Calculated properties

When GeAsP (C2) is calculated with r²SCAN+rVV10, the electrons per atom (filled shells, Ge 4s) is 1.3, the band centre from the valence band top (filled shells, Ge 4s) is -8.96 eV, the electrons per atom (filled shells, Ge 4p) is 2.5, the electrons per atom (filled shells, As 4s) is 1.7, the band centre from the valence band top (filled shells, As 4s) is -10.13 eV and the electrons per atom (filled shells, As 4p) is 3.3.
We ran r2SCAN on monoclinic Ca₃Ce₂NpN₆ (C2/m) and found that its electrons per atom (filled shells, Np 5f) is 3.8, its band centre from the valence band top (filled shells, Np 5f) is -0.78 eV, its electrons per atom (filled shells, N 2p) is 4.2 and its band centre from the valence band top (filled shells, N 2p) is -2.29 eV.
When tetragonal Ga₂TeS₄ (I4/m) is calculated with r²SCAN+rVV10, the electrons per atom (filled shells, Ga 4s) is 1.0, the band centre from the valence band top (filled shells, Ga 4s) is -7.72 eV, the electrons per atom (filled shells, Ga 4p) is 1.7, the electrons per atom (filled shells, Te 5s) is 2.0, the band centre from the valence band top (filled shells, Te 5s) is -10.04 eV and the electrons per atom (filled shells, Te 5p) is 3.6.
We ran r2SCAN on tetragonal LaY₂Cu₂ (P4/mbm) and found that its electrons per atom (filled shells, Cu 3d) is 9.7 and its band centre from the Fermi level (filled shells, Cu 3d) is -3.21 eV.
When monoclinic InSn₃ (P2₁/m) is calculated with r2SCAN, the electrons per atom (filled shells, In 5s) is 1.4, the band centre from the Fermi level (filled shells, In 5s) is -4.60 eV, the electrons per atom (filled shells, In 5p) is 1.6, the band centre from the Fermi level (filled shells, In 5p) is -3.74 eV, the electrons per atom (filled shells, Sn 5s) is 1.6 and the band centre from the Fermi level (filled shells, Sn 5s) is -6.73 eV.
When Ba2Mg4ZnIn3 (P-4m2) is calculated with r2SCAN, the electrons per atom (filled shells, In 5p) is 3.5 and the band centre from the Fermi level (filled shells, In 5p) is -1.41 eV.
We ran r2SCAN on monoclinic Ag₂ZnGa₆ (C2/m) and found that its electrons per atom (filled shells, Ga 4p) is 2.1 and its band centre from the Fermi level (filled shells, Ga 4p) is -4.09 eV.
When tetragonal Ce₅Sn₃ (I4/mcm) is calculated with r2SCAN, the electrons per atom (filled shells, Sn 5p) is 2.9 and the band centre from the Fermi level (filled shells, Sn 5p) is -1.76 eV.
When monoclinic Ag₂CuNiF₆ (P2₁/c) is calculated with r²SCAN+U, the electrons per atom (filled shells, F 2p) is 5.7 and the band centre from the valence band top (filled shells, F 2p) is -3.90 eV.
We ran r2SCAN on tetragonal Na₄NpS₅ (I4/m) and found that its electrons per atom (filled shells, Np 6d) is 2.8, its electrons per atom (filled shells, Np 5f) is 3.9, its band centre from the valence band top (filled shells, Np 5f) is -1.07 eV, its electrons per atom (filled shells, S 3p) is 4.7 and its band centre from the valence band top (filled shells, S 3p) is -1.49 eV.
We ran r2SCAN on tetragonal La₂NiGa₈ (P4/mmm) and found that its electrons per atom (filled shells, La 5d) is 2.6, its band centre from the Fermi level (filled shells, La 5d) is -2.69 eV, its electrons per atom (filled shells, La 4f) is 0.2, its band centre from the Fermi level (filled shells, La 4f) is -1.50 eV, its electrons per atom (filled shells, Ni 3d) is 8.8 and its band centre from the Fermi level (filled shells, Ni 3d) is -2.32 eV.
We ran r2SCAN on orthorhombic TiMo (Amm2) and found that its electrons per atom (filled shells, Ti 3d) is 2.9, its band centre from the Fermi level (filled shells, Ti 3d) is -1.46 eV, its electrons per atom (filled shells, Mo 4d) is 5.4 and its band centre from the Fermi level (filled shells, Mo 4d) is -2.08 eV.
When tetragonal La₄Ag₂N (I4/mmm) is calculated with r2SCAN, the electrons per atom (filled shells, La 5d) is 2.0, the band centre from the Fermi level (filled shells, La 5d) is -1.47 eV, the electrons per atom (filled shells, La 4f) is 0.2, the band centre from the Fermi level (filled shells, La 4f) is -1.87 eV, the electrons per atom (filled shells, Ag 4d) is 9.7 and the band centre from the Fermi level (filled shells, Ag 4d) is -5.03 eV.
We ran r2SCAN on hexagonal Nb₄ZnC₂S (P-6m2) and found that its electrons per atom (filled shells, Nb 4d) is 4.2, its band centre from the Fermi level (filled shells, Nb 4d) is -3.56 eV, its electrons per atom (filled shells, Zn 3d) is 9.9, its band centre from the Fermi level (filled shells, Zn 3d) is -7.00 eV, its electrons per atom (filled shells, C 2p) is 3.2 and its band centre from the Fermi level (filled shells, C 2p) is -4.85 eV.
When monoclinic Cs₂KCu₂Cl₆ (C2/m) is calculated with r²SCAN+U+rVV10, the electrons per atom (filled shells, Cs 5p) is 6.0, the band centre from the Fermi level (filled shells, Cs 5p) is -7.32 eV, the electrons per atom (filled shells, K 3p) is 6.0, the band centre from the Fermi level (filled shells, K 3p) is -12.50 eV, the electrons per atom (filled shells, Cu 3d) is 9.6 and the band centre from the Fermi level (filled shells, Cu 3d) is -2.85 eV.
We ran r2SCAN on zeolite Li-ABW (LiAlSiO₄·H₂O) and found that its electrons per atom (filled shells, O 2p) is 5.2 and its band centre from the valence band top (filled shells, O 2p) is -2.49 eV.
When monoclinic Na₂MgHfS₄ (P2/m) is calculated with r2SCAN, the electrons per atom (filled shells, Hf 5d) is 2.5, the electrons per atom (filled shells, S 3p) is 5.1 and the band centre from the valence band top (filled shells, S 3p) is -2.00 eV.
We ran r²SCAN+U on monoclinic Cu₂PtO₅ (C2/c) and found that its electrons per atom (filled shells, Cu 3d) is 9.1, its band centre from the Fermi level (filled shells, Cu 3d) is -4.26 eV, its electrons per atom (filled shells, Pt 5d) is 7.3, its band centre from the Fermi level (filled shells, Pt 5d) is -4.66 eV, its electrons per atom (filled shells, O 2p) is 4.9 and its band centre from the Fermi level (filled shells, O 2p) is -3.74 eV.
When orthorhombic VMn₆Al₅ (Immm) is calculated with r2SCAN, the electrons per atom (filled shells, V 3d) is 3.9, the band centre from the Fermi level (filled shells, V 3d) is -2.31 eV, the electrons per atom (filled shells, Mn 3d) is 5.8, the band centre from the Fermi level (filled shells, Mn 3d) is -2.93 eV, the electrons per atom (filled shells, Al 3p) is 2.6 and the band centre from the Fermi level (filled shells, Al 3p) is -3.86 eV.
We ran r²SCAN+rVV10 on rhombohedral Ce₆US₁₂ (R-3) and found that its electrons per atom (filled shells, S 3p) is 4.5 and its band centre from the Fermi level (filled shells, S 3p) is -2.87 eV.
We ran r²SCAN+rVV10 on orthorhombic vanadium pentafluoride (VF₅) (P2₁2₁2₁) and found that its electrons per atom (filled shells, V 3d) is 2.6, its band centre from the valence band top (filled shells, V 3d) is -3.33 eV, its electrons per atom (filled shells, F 2p) is 5.4 and its band centre from the valence band top (filled shells, F 2p) is -1.75 eV.
When trigonal TiTaInC (P-3m1) is calculated with r2SCAN, the electrons per atom (filled shells, Ti 3d) is 2.8, the band centre from the Fermi level (filled shells, Ti 3d) is -2.35 eV, the electrons per atom (filled shells, Ta 5d) is 3.9, the band centre from the Fermi level (filled shells, Ta 5d) is -3.47 eV, the electrons per atom (filled shells, In 5s) is 1.1 and the band centre from the Fermi level (filled shells, In 5s) is -5.90 eV.
When rhombohedral Pb₄Eu₃BiO₁₄ (R-3m) is calculated with r2SCAN, the electrons per atom (filled shells, Eu 4f) is 6.2, the band centre from the valence band top (filled shells, Eu 4f) is -1.09 eV, the electrons per atom (filled shells, Bi 6s) is 1.8, the band centre from the valence band top (filled shells, Bi 6s) is -8.26 eV, the electrons per atom (filled shells, Bi 6p) is 1.2 and the band centre from the valence band top (filled shells, Bi 6p) is -3.62 eV.
When LaAuGa4 (P21/m) is calculated with r2SCAN, the electrons per atom (filled shells, La 5d) is 2.3, the band centre from the Fermi level (filled shells, La 5d) is -2.88 eV, the electrons per atom (filled shells, La 4f) is 0.2, the band centre from the Fermi level (filled shells, La 4f) is -1.52 eV, the electrons per atom (filled shells, Au 5d) is 9.4 and the band centre from the Fermi level (filled shells, Au 5d) is -5.87 eV.
We ran r2SCAN on monoclinic Ta₂V₃B₂ (C2/m) and found that its electrons per atom (filled shells, Ta 5d) is 3.9, its band centre from the Fermi level (filled shells, Ta 5d) is -2.46 eV, its electrons per atom (filled shells, V 3d) is 3.9, its band centre from the Fermi level (filled shells, V 3d) is -1.55 eV, its electrons per atom (filled shells, B 2p) is 2.7 and its band centre from the Fermi level (filled shells, B 2p) is -3.58 eV.
We ran r2SCAN on tetragonal Pa₂Os₂In (P4/mbm) and found that its electrons per atom (filled shells, Pa 6d) is 3.1, its band centre from the Fermi level (filled shells, Pa 6d) is -3.04 eV, its electrons per atom (filled shells, Pa 5f) is 1.7, its band centre from the Fermi level (filled shells, Pa 5f) is -1.48 eV, its electrons per atom (filled shells, Os 5d) is 6.8 and its band centre from the Fermi level (filled shells, Os 5d) is -2.49 eV.
When orthorhombic VCr₂ (Cmcm) is calculated with r2SCAN, the electrons per atom (filled shells, V 3d) is 3.9, the band centre from the Fermi level (filled shells, V 3d) is -1.56 eV, the electrons per atom (filled shells, Cr 3d) is 5.1 and the band centre from the Fermi level (filled shells, Cr 3d) is -1.82 eV.
We ran r2SCAN on tetragonal Ni₂TiIn (P4/mmm) and found that its electrons per atom (filled shells, In 5p) is 2.5 and its band centre from the Fermi level (filled shells, In 5p) is -3.72 eV.
We ran r²SCAN+U on orthorhombic potassium manganese chloride (KMnCl₃) (Pnma) and found that its electrons per atom (filled shells, K 3p) is 6.0, its band centre from the valence band top (filled shells, K 3p) is -12.10 eV, its electrons per atom (filled shells, Mn 3d) is 5.2, its band centre from the valence band top (filled shells, Mn 3d) is -2.78 eV, its electrons per atom (filled shells, Cl 3p) is 5.7 and its band centre from the valence band top (filled shells, Cl 3p) is -2.19 eV.
When monoclinic K₃BaCu₇S₆ (C2/m) is calculated with r2SCAN, the electrons per atom (filled shells, K 3p) is 6.0, the band centre from the valence band top (filled shells, K 3p) is -14.46 eV, the electrons per atom (filled shells, Ba 5p) is 6.0, the band centre from the valence band top (filled shells, Ba 5p) is -13.19 eV, the electrons per atom (filled shells, Cu 3d) is 9.7 and the band centre from the valence band top (filled shells, Cu 3d) is -2.46 eV.
When monoclinic ordered Sc₃In₀.₅Al₁.₅ (P2₁/m) is calculated with r2SCAN, the electrons per atom (filled shells, Sc 3d) is 1.9, the band centre from the Fermi level (filled shells, Sc 3d) is -1.37 eV, the electrons per atom (filled shells, In 5s) is 1.2, the band centre from the Fermi level (filled shells, In 5s) is -5.99 eV, the electrons per atom (filled shells, In 5p) is 2.6 and the band centre from the Fermi level (filled shells, In 5p) is -2.21 eV.
We ran r²SCAN+rVV10 on C2H8Ag2ClN5O3S2 (P-1) and found that its electrons per atom (filled shells, Ag 4d) is 9.9, its band centre from the valence band top (filled shells, Ag 4d) is -2.62 eV, its electrons per atom (filled shells, C 2p) is 1.9, its band centre from the valence band top (filled shells, C 2p) is -6.60 eV, its electrons per atom (filled shells, O 2p) is 4.5 and its band centre from the valence band top (filled shells, O 2p) is -4.20 eV.